First-principles data

formula; space group; functional; result
Ba3Zn2; No. 127; DFT-r2SCAN; "electrons per atom (filled shells, Ba 5p) 6.0; band centre from the Fermi level (filled shells, Ba 5p) -14.39 eV; electrons per atom (filled shells, Zn 3d) 10; band centre from the Fermi level (filled shells, Zn 3d) -7.17 eV"
Sr3UZr2N6; C2/m; DFT-r2SCAN; "electrons per atom (filled shells, U 6d) 1.9; band centre from the Fermi level (filled shells, U 6d) -4.34 eV; electrons per atom (filled shells, U 5f) 2.7; band centre from the Fermi level (filled shells, U 5f) -2.15 eV; electrons per atom (filled shells, Zr 4d) 2.1; band centre from the Fermi level (filled shells, Zr 4d) -3.92 eV"
AlPSe2S2; No. 1; r²SCAN+rVV10; "electrons per atom (filled shells, Al 3p) 1.7; electrons per atom (filled shells, P 3p) 2.9; electrons per atom (filled shells, Se 4p) 4.4; band centre from the valence band top (filled shells, Se 4p) -2.16 eV; electrons per atom (filled shells, S 3p) 4.5; band centre from the valence band top (filled shells, S 3p) -2.74 eV"
Y3BiO6; No. 148; DFT-r2SCAN; "electrons per atom (filled shells, Y 4d) 1.2; band centre from the valence band top (filled shells, Y 4d) -3.44 eV; electrons per atom (filled shells, Bi 6s) 1.8; band centre from the valence band top (filled shells, Bi 6s) -8.11 eV; electrons per atom (filled shells, Bi 6p) 1.3; band centre from the valence band top (filled shells, Bi 6p) -4.43 eV"
TlCd2InBr6; C2/c; r²SCAN+rVV10; "electrons per atom (filled shells, Tl 6s) 2.0; band centre from the valence band top (filled shells, Tl 6s) -3.98 eV; electrons per atom (filled shells, Tl 6p) 0.8; electrons per atom (filled shells, Cd 4d) 10; band centre from the valence band top (filled shells, Cd 4d) -8.24 eV; electrons per atom (filled shells, In 5s) 1.9"
Zr3Fe8In; No. 160; DFT-r2SCAN; "electrons per atom (filled shells, In 5p) 2.7; band centre from the Fermi level (filled shells, In 5p) -3.25 eV"
CeNCl; No. 166; r²SCAN+rVV10; "electrons per atom (filled shells, Cl 3p) 5.3; band centre from the valence band top (filled shells, Cl 3p) -2.96 eV"
Nb6PtGe; No. 200; DFT-r2SCAN; "electrons per atom (filled shells, Nb 4d) 4.3; band centre from the Fermi level (filled shells, Nb 4d) -2.22 eV; electrons per atom (filled shells, Pt 5d) 8.7; band centre from the Fermi level (filled shells, Pt 5d) -4.42 eV; electrons per atom (filled shells, Ge 4s) 1.3; band centre from the Fermi level (filled shells, Ge 4s) -9.58 eV"